r2SCAN+rVV10 gives a free-standing (001) slab of antipolar orthorhombic (Pbca) Hf0.5Zr0.5O2 with 5 cation layers (clean slab, Hf and Zr on alternating planes, indexed to a 10.0 × 5.2 × 5.1 Å bulk cell) (remark: not checked against measurements) an in-plane surface stress τ in the direction of the 5.24 Å cell vector (positive in tension) of 0.83 N/m, a tension-positive surface stress at right angles to the cell's 5.24 Å side of 1.15 N/m and a shear surface stress abs(f12) (axis 1 along the 5.24 Å lattice vector) of 0.10 N/m.